First-principles data

r2SCAN run on LuScAl4O8 (C2/m) (remark: doubtful: it includes the strain energy of another functional's geometry) finished: formation energy per atom = -3.0 eV/atom
PBEsol run on Nb2Ru3Co3 (P-4m2), uniaxially strained by -1% along [100] finished: DOS within ~0.2 eV of E_F = 1.091 states/eV per atom, strain energy = 0.871 meV atom⁻¹, stress along the uniaxial loading direction (positive for tension) = -1.926 GPa
PET-OMat-S (machine-learned potential) run on Ge3Si7 (R3m) finished: formation energy per atom = 0.0 eV/atom
LDA run on HgMg2S2Se (P3m1) finished: electron effective mass = 0.11 m_e